Calculated properties

1. InGaZnO4 with an amorphous structure, Ga atom (bonded to 5 O; 3.27 Å from the defect) at an O vacancy holding two H (charge 0; as two H on metals; the missing O was bonded to 3 In and 1 Zn; nearest metals In at 2.1 Å, In at 2.3 Å, Zn at 2.3 Å, In at 2.4 Å and Zn at 2.9 Å): DFT-r2SCAN (remark: such values missed their lab check; a learned potential made the glass; includes a lasting rearrangement of the glass) quadrupole coupling C_Q of ⁷¹Ga -21.2 MHz, field-gradient asymmetry η 0.46
2. amorphous InGaZnO_x (In/Ga/Zn molar ratio 1/1/2), Ga atom (bonded to 4 O; 2.59 Å from the defect) at interstitial H (charge -1; as H on metal; nearest metals Ga at 1.6 Å, Zn at 2.1 Å, Ga at 2.6 Å, Zn at 2.7 Å and Ga at 3.1 Å): HSE06 on r²SCAN geometries (remark: such values missed their lab check; a learned potential made the glass; usually not the lowest form at this charge) quadrupole coupling C_Q of ⁷¹Ga 26.2 MHz
3. amorphous In-Ga oxide (In:Ga = 1:2), Ga atom (bonded to 4 O; 3.02 Å from the defect) at an O vacancy (charge 0; the missing O was bonded to 2 In and 1 Ga; nearest metals Ga at 1.6 Å, In at 1.9 Å, In at 2.4 Å, Ga at 3.0 Å and Ga at 3.4 Å): HSE06 on r²SCAN geometries (remark: such values missed their lab check; a learned potential made the glass) quadrupole coupling C_Q of ⁷¹Ga -15.2 MHz
4. non-crystalline In-Ga oxide of metal composition In:Ga = 1:1, Ga atom (bonded to 4 O; 4.00 Å from the defect) at an O vacancy holding two H (charge 0; as two H on metals; the missing O was bonded to 2 In and 1 Ga; nearest metals Ga at 1.9 Å, In at 2.1 Å, In at 2.2 Å, Ga at 3.6 Å and In at 3.7 Å): HSE06 on r²SCAN geometries (remark: such values missed their lab check; a learned potential made the glass) quadrupole coupling C_Q of ⁷¹Ga -10.4 MHz
5. amorphous InGaZnO_x (In/Ga/Zn molar ratio 1/4/1), Ga atom (bonded to 5 O; 3.71 Å from the defect) at an O vacancy holding one H (charge +1; as H on metal; the missing O was bonded to 1 In and 2 Ga; nearest metals Ga at 1.9 Å, In at 2.5 Å, Ga at 2.9 Å, Ga at 2.9 Å and Ga at 3.3 Å): LAK on r²SCAN geometries (remark: such values missed their lab check; a learned potential made the glass; the sign means little, as η is near 1) quadrupole coupling C_Q of ⁷¹Ga 13.8 MHz
6. amorphous Ga2O3, Ga atom (bonded to 4 O; 2.65 Å from the defect) at an O vacancy holding one H (charge -1; as H on metal; the missing O was bonded to 3 Ga; nearest metals Ga at 1.6 Å, Ga at 1.6 Å, Ga at 2.1 Å, Ga at 3.3 Å and Ga at 3.4 Å): LAK on r²SCAN geometries (remark: such values missed their lab check; a learned potential made the glass; metals trap two of the electrons, and in HSE06 such forms are almost never as stable as charge +1) quadrupole coupling C_Q of ⁷¹Ga -12.5 MHz
7. amorphous In-Ga-Zn oxide (In:Ga:Zn = 1:1:4), Ga atom (bonded to 4 O; 3.43 Å from the defect) at an O vacancy holding one H (charge +1; as H on metal; the missing O was bonded to 1 In and 3 Zn; nearest metals Zn at 1.9 Å, Zn at 1.9 Å, Zn at 1.9 Å, In at 2.4 Å and Zn at 3.4 Å): DFT-r2SCAN (remark: such values missed their lab check; a learned potential made the glass) quadrupole coupling C_Q of ⁷¹Ga -10.5 MHz, field-gradient asymmetry η 0.85
8. amorphous InGaZnO_x (In/Ga/Zn molar ratio 2/2/1), Ga atom (bonded to 5 O; 3.00 Å from the defect) at interstitial H (charge -1; as H on metal; nearest metals Ga at 1.7 Å, Zn at 1.8 Å, Zn at 2.7 Å, Ga at 3.0 Å and Ga at 3.1 Å): HSE06 on r²SCAN geometries (remark: such values missed their lab check; a learned potential made the glass; usually not the lowest form at this charge; the sign means little, as η is near 1) quadrupole coupling C_Q of ⁷¹Ga 14.7 MHz
9. non-crystalline Ga-Zn oxide of metal composition Ga:Zn = 5:1, Ga atom (bonded to 4 O; 3.81 Å from the defect) at interstitial H (charge -1; as a hydroxyl; nearest metals Zn at 2.4 Å, Ga at 2.4 Å, Ga at 2.9 Å, Ga at 3.1 Å and Ga at 3.6 Å): DFT-r2SCAN (remark: such values missed their lab check; a learned potential made the glass; metals trap two of the electrons, and in HSE06 such forms are almost never as stable as charge +1; includes a lasting rearrangement of the glass) quadrupole coupling C_Q of ⁷¹Ga 31.0 MHz, field-gradient asymmetry η 0.66
10. amorphous In-Ga-Zn oxide (In:Ga:Zn = 1:3:2), Ga atom (bonded to 4 O at 1.82 to 1.86 Å) (the higher in coupling of 2 such), defect-free, quenched sample 4: LAK on r²SCAN geometries (remark: such values missed their lab check; a learned potential made the glass) quadrupole coupling C_Q of ⁷¹Ga 13.4 MHz
11. non-crystalline Ga-Zn oxide of metal composition Ga:Zn = 2:1, Ga atom (bonded to 4 O; 2.17 Å from the defect) at an O vacancy (charge +2; the missing O was bonded to 3 Ga; nearest metals Ga at 2.2 Å, Ga at 2.2 Å, Ga at 2.8 Å, Ga at 3.3 Å and Zn at 3.4 Å): HSE06 on r²SCAN geometries (remark: such values missed their lab check; a learned potential made the glass; includes a lasting rearrangement of the glass) quadrupole coupling C_Q of ⁷¹Ga -20.8 MHz
12. amorphous In-Ga-Zn oxide (In:Ga:Zn = 4:2:3), Ga atom (bonded to 4 O; 2.83 Å from the defect) at interstitial H (charge -1; as H on metal; nearest metals Ga at 1.8 Å, In at 1.8 Å, Zn at 2.5 Å, In at 2.8 Å and Ga at 2.8 Å): HSE06 on r²SCAN geometries (remark: such values missed their lab check; a learned potential made the glass; usually not the lowest form at this charge) quadrupole coupling C_Q of ⁷¹Ga 15.1 MHz